Simulation summary

InGaPAs (Pc), P1 order with 50% unlike pairs / MACE-MPA-0 (machine-learned potential) / total energy with respect to the I212121-ordered phase -2.880 meV/atom
GeSSe (Cc) / DFT-LDA (remark: doubtful: it includes the strain energy of another functional's geometry) / total energy with respect to the I212121-ordered phase -0.060 meV/atom
Cd₂SSe (P-4m2), P-4m2 order with 67% unlike pairs / Stillinger-Weber (force field) / total energy with respect to the I212121-ordered phase 0.891 meV/atom
SiGe (Cm) / Tersoff (force field) / total energy with respect to the I212121-ordered phase 0.330 meV/atom